Simulation summary

amorphous HfO₂ sandwiched between TiN(001) electrodes with 5.2 additional O atoms/nm², Ti atom (bonded to 5 N at 1.99 to 2.25 Å and 1 O at 2.06 Å; bonded to the added N; in the electrode's outer plane) at interstitial N (1.2 Å outside the electrode's outer plane) in a stack
functional: LAK ΔSCF on r²SCAN geometries
remark: atoms' shifts narrowly missed their lab check; one small model of the interface; the stack has a lower, rebuilt form; includes a wider rearrangement of the stack
Ti 2p chemical shift relative to the same atom in the absence of the defect: -0.32 eV